DFT results

Compound	Space group	Case	Method	Remark	Result
BH2OCH(CH2N(CH3)2)(CH3) adsorbed on Ni(111)	-	-	rev-vdW-DF2	-	change in zero-point energy upon adsorption -0.13 eV; adsorbate net charge from Bader charge analysis -0.15 e; work-function difference between the surface with and without the adsorbate, one adsorbate per 0.85 nm² -1.49 eV; highest unscaled harmonic adsorbate frequency ω_max 3059 cm⁻¹
Pt-Al compound PtAl	P2₁3	free-standing 0.34 nm thick (110) film, atomic layers: 6, termination: Al on Al/Pt (both surfaces), as-cut outer layer spacing: 0.65 Å, temperature: 300 K, current direction: [001]	RPBE on rescaled r²SCAN geometries	not checked against measurements	ballistic Landauer conductance per unit width at μ − E_F = -0.2 eV 4.30 G₀/nm; ballistic Landauer conductance per unit width at μ − E_F = -0.1 eV 4.51 G₀/nm; ballistic Landauer conductance per unit width at μ − E_F = +0.1 eV 4.79 G₀/nm; ballistic Landauer conductance per unit width at μ − E_F = +0.2 eV 4.31 G₀/nm
CH2F2 adsorbed on bare Si(100), with buckled dimers (p(2×2))	-	coverage 0.85 per nm², intact	r²SCAN+rVV10	-	energy cost of deforming the surface to its adsorbed geometry 0.01 eV; adsorbate strain energy (distortion/interaction analysis) 0.02 eV; adsorbate-surface interaction energy E_int at the adsorbed geometry -0.35 eV; adsorption energy contribution from nonlocal vdW correlation -0.16 eV; change in zero-point energy upon adsorption 0.02 eV; highest harmonic ν̃ of the adsorbate 3133 cm⁻¹
SiO₂(101) (α-cristobalite, 4.9 single silanols/nm²)	-	band of the O-H stretch of weakly hydrogen-bonded OH bonded to Si (one mode per cell) at the reacting site after the step O-H* + SiMe2(NMe2)2 → O-SiMe(NMe2)2* + CH4, slab model with a cell area of 1.6 nm²	rev-vdW-DF2	the product may have lower forms	mean bond length ⟨r⟩ of the stretching bonds 0.978 Å